According to GGA-PBEsol, In_P^{0} (next to 3 Al and 1 In) in AlIn3P2Sb2 (space group R3m) (relative to the pure elements, supercell of 32 atoms) (remark: doubtful) has a defect formation energy of 1.78 eV.
At the GGA-PBE level, NiCoSi4(101) (space group P4/mmm) (12.3 Å thick) shows a density of states within about 0.2 eV of the Fermi level of 0.260 states/eV per atom.
At the GGA-PBE level, Ge_Al in Al3Zr10Sb3 (space group P-62m) (substituted fraction x = 1/6) shows a density of states within about 0.4 eV of the Fermi level of 0.662 states/eV per atom.
According to GGA-PBE, ZnYCsTe3 (space group Cmcm) has a bulk modulus of 18 GPa.
According to PET-OMat-S+D3(BJ) (machine-learned potential), ZnGeN2(11-20) (space group R3m) (6.4 Å thick) has a surface energy of 1.51 J/m2.
At the GGA-PBEsol level, AgPS3(010) (space group C2/m) (10.1 Å thick) shows an ionization energy of 5.37 eV.
At the SCAN level, In4HgZnS8 (space group F-43m) shows a hole mass (harmonic mean over directions) of 1.050 m_e.
According to HSE06, Va_Se^{0} in CuNaSe (space group P4/nmm) (24 atoms per supercell) has a calculated widest gap near the Fermi level of 1.571 eV and a calculated gap between filled and empty levels of 1.571 eV.